Computed values

amorphous InGaZnO$_4$ with a low mass density of 5.24 g cm⁻³, O atom (bonded to 1 In and 2 Ga; 2.85 Å from the defect) at an O vacancy holding one H (charge +1; as H on metal; the missing O was bonded to 2 Ga and 1 Zn; nearest metals Ga at 1.8 Å, Ga at 1.9 Å, Zn at 2.6 Å, Zn at 3.0 Å and Zn at 3.2 Å) by HSE06 on r²SCAN geometries (remark: such values missed their lab check; a learned potential made the glass) => ¹⁷O quadrupole coupling C_Q (eQV_zz/h) 7.02 MHz